DFT results

Ti6Si2B [P-62m], r2SCAN-relaxed structure by PBEsol + Boltzmann transport with a constant mean free path (remark: not checked against measurements) -> relative resistivity change in a transverse magnetic field (orbital effect, averaged over three axes, B times mean free path of 100 T nm) 0.44 %, relative resistivity change in a transverse magnetic field (orbital effect, averaged over three axes, B times mean free path of 1000 T nm) 24 %, orbital LMR at B × MFP = 100 T nm (mean of three axes) 0.23 %, orbital LMR at B × MFP = 1000 T nm (mean of three axes) 11 %
La5Cu4P4O4Cl2 [I4/mmm], r2SCAN-relaxed structure by HSE06 + Boltzmann transport with a constant mean free path (remark: not checked against measurements) -> relative resistivity change in a transverse magnetic field (orbital effect, averaged over three axes, B times mean free path of 100 T nm) 4.8 %, relative resistivity change in a transverse magnetic field (orbital effect, averaged over three axes, B times mean free path of 1000 T nm) 190 %, orbital LMR at B × MFP = 100 T nm (mean of three axes) 0.094 %, orbital LMR at B × MFP = 1000 T nm (mean of three axes) 0.50 %